DFT results

- Nb₇C (I4/mmm): r2SCAN+rVV10 volume 16.4 Å³/atom
- LiBe2H5 (Pmc21): PBE net magnetic moment 0.00 μB/atom
- CoMnO4 (I41md): r2SCAN+U (remark: the magnetic order is undecided) net magnetic moment 0.00 μB/atom
- Y7As3Te3Cl6 (Cm): r2SCAN+rVV10 density 4.17 g/cm³, cohesive energy 4.97 eV/atom
- SmRu₂ (P6/mmm): PBE (remark: 4f levels left out) theoretical band gap 0.00 eV
- ThIrB (P2₁2₁2₁): r2SCAN volume 17.4 Å³/atom
- Li₁₁Mn₂O₇ (P1): PBE volume 9.8 Å³/atom
- Cs₂PbHgF₆ (R-3): r2SCAN+rVV10 density 6.42 g/cm³, cohesive energy 3.56 eV/atom